Simulation summary

Task: estimate the r2SCAN result for a (121) slab of MnGa4 in Pnnm.
Answer: surface energy per unit area 0.85 J/m2

Q: What does Boltzmann equation in PET-MAD, on a structure that the potential relaxed and DFT didn't give for Ba2AuBi in Fm-3m (temperature: 300)?
A: The mean relative phonon linewidth at 300 K (BTE, machine-learning potential) is 13.59 %.

Task: estimate the r2SCAN result for Ta3AlC2 in P6_3/mmc.
Answer: incompressibility 238 GPa

Task: estimate the r2SCAN result for a (10-11) slab of Ca2PF in R-3m (remark: perhaps lowered by a distortion).
Answer: surface energy per unit area 0.22 J/m2

Task: estimate the PET-OMat corrected by r2SCAN+U, by classical dynamics result for CoNb2(P2O7)3 in P2_1/c.
Answer: mean linear thermal expansion coefficient from 300 to 1200 K by molecular dynamics with a DFT-corrected potential 10.9 ppm/°C

Task: estimate the r2SCAN result for BaPt2As2 in P4/nmm.
Answer: theoretical energy gap 0.00 eV

Task: estimate the r2SCAN result for a (310) slab of Bi2(SeO3)2(SeO4) in C2/c.
Answer: surface energy per unit area 0.28 J/m2

Q: What does r2SCAN give for Ba2ZnMoO6 in Fm-3m?
A: The G is 64 GPa and the Young modulus is 166 GPa.

Task: estimate the r2SCAN result for a (110) slab of wurtzite-derived Mg2PN3.
Answer: surface energy per unit area 1.87 J/m2

Task: estimate the DD-RSH-CAM with spin-orbit coupling result for Mg4CdO5 in C2/m.
Answer: theoretical smallest vertical gap relative to the band gap Eg, both from DD-RSH-CAM 0.42 eV

Measurements on MnRh (tetragonal CuAu (L1_0) type, P4/mmm) find an ordered moment of 2.3 μB (for Mn, 77 K, neutron diffraction).
Q: What does r2SCAN give for MnRh in Pm-3m (remark: the magnetic order is undecided)?
A: The maximum local magnetic moment is 3.90 Bohr magnetons, the magnetic polarization J is 0.00 T, the abs(P(EF)) is 0.00 % and the energy of the lowest non-ferromagnetic order relative to the ferromagnetic state is -1 meV per magnetic atom.

Task: estimate the r2SCAN result for Sr3Ni4Zn4 in I-43m.
Answer: average volume per atom 19.4 A^3/atom

Task: estimate the r2SCAN result for Ca4Fe9O17 in C2 (remark: the magnetic order is undecided).
Answer: maximum local magnetic moment 3.83 Bohr magnetons, magnetic polarization J 0.47 T, abs(P(EF)) 100 % and energy of the lowest non-ferromagnetic order relative to the ferromagnetic state -149 meV per magnetic atom

Task: estimate the r2SCAN result for BeGeN2 in Pna21.
Answer: incompressibility 208 GPa

Task: estimate the r2SCAN result for a (010) slab of PbUO2(SeO3)2 in Pmc2_1.
Answer: surface energy per unit area 0.22 J/m2

Q: What does r2SCAN give for Ca2Cu6P5 in I4/mmm?
A: The enthalpy of formation is -0.55 eV per atom.